At the r2SCAN meta-GGA level, the (301) surface plane of BiMg2VO6 [Pnma] (terminated by a half layer of O, with a half layer of O and Mg beneath) shows an E − E_VBM of occupied surface states of 1.02 eV and a direction-averaged surface stress (tensile positive) of -0.5 N/m.

At the r2SCAN meta-GGA level, the (001) surface plane of Al4GeO8 [C2/m] (O-terminated, with Al beneath) shows an E − E_VBM of occupied surface states of 1.52 eV, a depth of empty surface states below the conduction band minimum of 0.41 eV and a direction-averaged surface stress (tensile positive) of 1.8 N/m.

At the r2SCAN meta-GGA level, the (101) surface of SrMn2As2 [I4/mmm] (ending in As over Mn) shows an E − E_VBM of occupied surface states of 0.11 eV and a direction-averaged surface stress (tensile positive) of 0.2 N/m.

According to r2SCAN meta-GGA, the (100) surface plane of YWN3 [Ama2] (YWN3-terminated, with YWN3 beneath) has an E − E_VBM of occupied surface states of 0.18 eV and a direction-averaged surface stress (tensile positive) of 1.7 N/m.

At the r2SCAN+rVV10 level, the (107) surface plane of Ca4Bi2O [I4/mmm] (terminated by a half layer of CaBi2, with Ca beneath) shows an E − E_VBM of occupied surface states of 0.60 eV, a depth of empty surface states below the conduction band minimum of 0.35 eV and a direction-averaged surface stress (tensile positive) of -0.2 N/m.

At the r2SCAN meta-GGA level, the (100) surface plane of KMgPO4·H2O [Pmn21] (O-terminated, with H beneath) shows an E − E_VBM of occupied surface states of 0.44 eV, a depth of empty surface states below the conduction band minimum of 0.41 eV and a direction-averaged surface stress (tensile positive) of -0.5 N/m.

According to r2SCAN+rVV10, the (001) surface plane of KCaBr3 [Pnma] (terminated by 2 Br, with Br beneath) has an E − E_VBM of occupied surface states of 0.27 eV, a depth of empty surface states below the conduction band minimum of 0.15 eV and a direction-averaged surface stress (tensile positive) of 0.2 N/m.

At the r2SCAN meta-GGA level, the (100) surface plane of orthorhombic Zr2WO4(PO4)2 (O-terminated, with O, O and P beneath) shows an E − E_VBM of occupied surface states of 1.05 eV and a direction-averaged surface stress (tensile positive) of 1.3 N/m.